DFT results

amorphous In-Ga-Zn-O (In:Ga:Zn = 10:1:1), O atom (bonded to 4 In; 3.96 Å from the defect) at an O vacancy holding one H (charge -1; as H on metal; the missing O was bonded to 3 In; nearest metals In at 2.1 Å, In at 2.1 Å, In at 3.1 Å, In at 3.6 Å and Ga at 3.7 Å) | LAK on r2SCAN geometries (remark: such values missed their lab check; a learned potential made the glass; it may ionize in a larger cell; metals trap two of the electrons, and in HSE06 such forms are almost never as stable as charge +1; includes a lasting rearrangement of the glass) | quadrupole coupling C_Q of ¹⁷O 1.51 MHz
amorphous In-Ga-Zn-O (In:Ga:Zn = 3:1:2), O atom (bonded to 1 In and 3 Zn at 1.94 to 2.13 Å), defect-free, quenched sample 4 | r²SCAN (remark: such values missed their lab check; a learned potential made the glass) | quadrupole coupling C_Q of ¹⁷O -1.83 MHz | field-gradient asymmetry η 0.18
amorphous In-Ga-Zn-O (In:Ga:Zn = 4:1:1), O atom (bonded to 4 In; 3.32 Å from the defect) at an O vacancy holding two H (charge 0; as two H on metals; the missing O was bonded to 4 In; nearest metals In at 2.2 Å, In at 2.2 Å, In at 2.2 Å, In at 2.3 Å and In at 3.7 Å) | r²SCAN (remark: such values missed their lab check; a learned potential made the glass; includes a lasting rearrangement of the glass; the sign means little, as η is near 1) | quadrupole coupling C_Q of ¹⁷O -1.91 MHz | field-gradient asymmetry η 0.98
amorphous form of Ga2O3, O atom (neighbours Ga at 1.83 Å (which has 4 O), Ga at 1.86 Å (4 O), Ga at 1.96 Å (6 O); 3.93 Å from the defect) at an O vacancy holding one H (charge -1; as H on metal; the missing O was bonded to 4 Ga; nearest metals Ga at 1.2 Å, Ga at 1.5 Å, Ga at 3.2 Å, Ga at 3.4 Å and Ga at 3.4 Å) | HSE06 on r2SCAN geometries (remark: such values missed their lab check; a learned potential made the glass; metals trap two of the electrons, and in HSE06 such forms are almost never as stable as charge +1) | quadrupole coupling C_Q of ¹⁷O 3.94 MHz | field-gradient asymmetry η 0.59
amorphous In-Ga-Zn-O (In:Ga:Zn = 5:1:3), O atom (bonded to 3 In; 2.72 Å from the defect) at interstitial H (charge -1; as a hydroxyl; nearest metals Zn at 2.6 Å, In at 2.6 Å, Zn at 3.0 Å, In at 3.0 Å and In at 3.2 Å) | LAK on r2SCAN geometries (remark: such values missed their lab check; a learned potential made the glass; it may ionize in a larger cell; metals trap two of the electrons, and in HSE06 such forms are almost never as stable as charge +1; includes a lasting rearrangement of the glass) | quadrupole coupling C_Q of ¹⁷O 4.25 MHz
amorphous In-Ga-Zn-O (In:Ga:Zn = 4:2:3), O atom (bonded to 1 In and 3 Zn; 3.41 Å from the defect) at interstitial H (charge +1; as a hydroxyl; nearest metals Zn at 2.3 Å, Zn at 2.6 Å, Zn at 2.7 Å, In at 2.8 Å and In at 2.8 Å) | HSE06 on r2SCAN geometries (remark: such values missed their lab check; a learned potential made the glass) | quadrupole coupling C_Q of ¹⁷O 3.10 MHz
amorphous In-Ga-Zn oxide (In:Ga:Zn = 5:1:6), O atom (bonded to 2 In and 2 Zn; 3.16 Å from the defect) at an O vacancy holding one H (charge +1; as H on metal; the missing O was bonded to 1 In and 3 Zn; nearest metals Zn at 1.8 Å, In at 2.1 Å, Zn at 2.4 Å, Zn at 2.4 Å and In at 3.6 Å) | LAK on r2SCAN geometries (remark: such values missed their lab check; a learned potential made the glass) | quadrupole coupling C_Q of ¹⁷O 1.92 MHz
amorphous ternary oxide containing indium and zinc in a mole ratio of 1 to 3, O atom (neighbours In at 2.11 Å (which has 5 O), In at 2.16 Å (6 O), In at 2.23 Å (6 O), Zn at 2.26 Å (4 O), Zn at 2.34 Å (5 O); 2.33 Å from the defect) at interstitial H (charge -1; as H on metal; nearest metals Zn at 1.7 Å, Zn at 1.7 Å, In at 2.6 Å, Zn at 2.8 Å and Zn at 3.0 Å) | LAK on r2SCAN geometries (remark: such values missed their lab check; a learned potential made the glass; usually not the lowest form at this charge; includes a lasting rearrangement of the glass) | quadrupole coupling C_Q of ¹⁷O -1.62 MHz | field-gradient asymmetry η 0.51
amorphous In-Ga-Zn-O (In:Ga:Zn = 1:3:6), O atom (bonded to 2 In, 1 Ga and 1 Zn at 1.95 to 2.27 Å), defect-free, quenched sample 2 | r2SCAN with semicore states (remark: such values missed their lab check; a learned potential made the glass) | quadrupole coupling C_Q of ¹⁷O 2.32 MHz
amorphous InGaZnO4 cooled from the melt at 270 K/ps, O atom (bonded to 2 In and 1 Zn; to 2 In and 2 Zn without the defect; 2.23 Å from the defect) at an O vacancy (charge +2; the missing O was bonded to 2 In and 2 Zn; nearest metals In at 2.4 Å, Zn at 2.4 Å, In at 2.4 Å, Zn at 2.5 Å and Zn at 3.2 Å) | HSE06 on r2SCAN geometries (remark: such values missed their lab check; a learned potential made the glass) | quadrupole coupling C_Q of ¹⁷O 4.85 MHz
amorphous In-Ga-Zn-O (In:Ga:Zn = 2:1:1), O atom (bonded to 1 In, 1 Ga and 1 Zn; 2.67 Å from the defect) at interstitial H (charge +1; as a hydroxyl; nearest metals In at 2.6 Å, In at 2.8 Å, In at 2.8 Å, In at 3.0 Å and Ga at 3.1 Å) | HSE06 on r2SCAN geometries (remark: such values missed their lab check; a learned potential made the glass) | quadrupole coupling C_Q of ¹⁷O 5.91 MHz
amorphous In-Ga oxide (In:Ga = 3:1), O atom (bonded to 3 In and 1 Ga at 1.85 to 2.30 Å), defect-free, quenched sample 4 | r²SCAN (remark: such values missed their lab check; a learned potential made the glass) | quadrupole coupling C_Q of ¹⁷O 2.36 MHz | field-gradient asymmetry η 0.78
amorphous In-Ga-Zn oxide (In:Ga:Zn = 2:2:1), O atom (bonded to 3 In and 1 Ga; to 2 In and 1 Ga without the defect; 2.52 Å from the defect) at interstitial H (charge -1; as H on metal; nearest metals In at 1.9 Å, In at 2.0 Å, Zn at 2.5 Å, Ga at 2.7 Å and Zn at 3.1 Å) | r²SCAN (remark: such values missed their lab check; a learned potential made the glass; usually not the lowest form at this charge; includes a lasting rearrangement of the glass) | quadrupole coupling C_Q of ¹⁷O 3.79 MHz | field-gradient asymmetry η 0.61
amorphous In-Ga-Zn oxide (In:Ga:Zn = 2:1:2), O atom (bonded to 1 In, 1 Ga and 1 Zn; 3.01 Å from the defect) at an O vacancy (charge 0; the missing O was bonded to 1 In, 1 Ga and 1 Zn; nearest metals Ga at 1.5 Å, Zn at 1.6 Å, In at 2.2 Å, Zn at 3.3 Å and Zn at 3.4 Å) | LAK on r2SCAN geometries (remark: such values missed their lab check; a learned potential made the glass) | quadrupole coupling C_Q of ¹⁷O 4.38 MHz
amorphous In-Ga oxide (In:Ga = 1:1), O atom (bonded to 2 In and 1 Ga; 3.27 Å from the defect) at an O vacancy holding one H (charge +1; as H on metal; the missing O was bonded to 2 In and 1 Ga; nearest metals Ga at 1.7 Å, In at 2.1 Å, In at 2.8 Å, Ga at 3.1 Å and Ga at 3.2 Å) | LAK on r2SCAN geometries (remark: such values missed their lab check; a learned potential made the glass) | quadrupole coupling C_Q of ¹⁷O 4.96 MHz
amorphous In-Ga-Zn oxide (In:Ga:Zn = 1:1:4), O atom (neighbours Zn at 2.01 Å (which has 4 O), Zn at 2.02 Å (4 O), Zn at 2.05 Å (4 O), Zn at 2.07 Å (4 O); 1.93 Å from the defect) at an O vacancy (charge +2; the missing O was bonded to 4 Zn; nearest metals Zn at 2.0 Å, Zn at 2.1 Å, Zn at 2.2 Å, Zn at 2.8 Å and Zn at 3.3 Å) | LAK on r2SCAN geometries (remark: such values missed their lab check; a learned potential made the glass) | quadrupole coupling C_Q of ¹⁷O 1.17 MHz | field-gradient asymmetry η 0.54
amorphous In-Ga-Zn oxide (In:Ga:Zn = 1:1:2), O atom (bonded to 2 In, 1 Ga and 1 Zn; 2.70 Å from the defect) at an O vacancy (charge 0; the missing O was bonded to 2 In and 1 Ga; nearest metals In at 2.0 Å, In at 2.4 Å, Ga at 2.6 Å, Zn at 3.1 Å and In at 3.8 Å) | r²SCAN (remark: such values missed their lab check; a learned potential made the glass) | quadrupole coupling C_Q of ¹⁷O 2.29 MHz | field-gradient asymmetry η 0.64
amorphous In-Ga-Zn-O (In:Ga:Zn = 1:3:2), O atom (bonded to 2 Ga and 1 Zn at 1.81 to 2.07 Å) (the higher in coupling of 2 such), defect-free, quenched sample 7 | HSE06 on r2SCAN geometries (remark: such values missed their lab check; a learned potential made the glass) | quadrupole coupling C_Q of ¹⁷O 5.52 MHz
amorphous In-Ga-Zn-O (In:Ga:Zn = 3:1:1), O atom (bonded to 4 In; 3.68 Å from the defect) at interstitial H (charge -1; as a hydroxyl; nearest metals In at 2.7 Å, In at 2.7 Å, In at 2.9 Å, In at 3.0 Å and Ga at 3.0 Å) | r²SCAN (remark: such values missed their lab check; a learned potential made the glass; metals trap two of the electrons, and in HSE06 such forms are almost never as stable as charge +1) | quadrupole coupling C_Q of ¹⁷O 2.29 MHz | field-gradient asymmetry η 0.56
amorphous form of In2O3, O atom (of a hydroxyl; neighbours In at 2.24 Å (which has 6 O), In at 2.27 Å (6 O); H at 0.985 Å; 0.99 Å from the defect) at interstitial H (charge -1; as a hydroxyl; nearest metals In at 2.6 Å, In at 2.7 Å, In at 3.0 Å, In at 3.1 Å and In at 3.2 Å) | r²SCAN (remark: such values missed their lab check; a learned potential made the glass; it may ionize in a larger cell; metals trap two of the electrons, and in HSE06 such forms are almost never as stable as charge +1; includes a lasting rearrangement of the glass) | quadrupole coupling C_Q of ¹⁷O -5.24 MHz | field-gradient asymmetry η 0.53
amorphous ternary oxide containing gallium and zinc in a mole ratio of 1 to 5, O atom (bonded to 4 Zn; 3.04 Å from the defect) at interstitial H (charge +1; as a hydroxyl; nearest metals Zn at 2.4 Å, Zn at 2.6 Å, Zn at 2.6 Å, Zn at 2.6 Å and Zn at 2.7 Å) | r²SCAN (remark: such values missed their lab check; a learned potential made the glass; the sign means little, as η is near 1) | quadrupole coupling C_Q of ¹⁷O 2.09 MHz | field-gradient asymmetry η 0.97
amorphous In-Ga-Zn oxide (In:Ga:Zn = 3:2:1), O atom (bonded to 1 In, 2 Ga and 1 Zn; to 1 In and 2 Ga without the defect; 2.99 Å from the defect) at an O vacancy holding one H (charge -1; as H on metal; the missing O was bonded to 2 In and 1 Zn; nearest metals In at 2.0 Å, Zn at 2.3 Å, In at 2.5 Å, Ga at 2.8 Å and Ga at 3.4 Å) | LAK on r2SCAN geometries (remark: such values missed their lab check; a learned potential made the glass; it may ionize in a larger cell; metals trap two of the electrons, and in HSE06 such forms are almost never as stable as charge +1) | quadrupole coupling C_Q of ¹⁷O 2.21 MHz
amorphous In-Ga-Zn-O (In:Ga:Zn = 1:2:1), O atom (bonded to 2 Ga and 1 Zn; 3.17 Å from the defect) at an O vacancy (charge +2; the missing O was bonded to 3 Ga; nearest metals Ga at 2.5 Å, Ga at 2.7 Å, Ga at 3.3 Å, Zn at 3.3 Å and Zn at 3.4 Å) | LAK on r2SCAN geometries (remark: such values missed their lab check; a learned potential made the glass; includes a lasting rearrangement of the glass) | quadrupole coupling C_Q of ¹⁷O 3.86 MHz
amorphous In-Ga oxide (In:Ga = 2:1), O atom (bonded to 3 In at 2.09 to 2.17 Å), defect-free, quenched sample 1 | HSE06 on r2SCAN geometries (remark: such values missed their lab check; a learned potential made the glass) | quadrupole coupling C_Q of ¹⁷O 4.02 MHz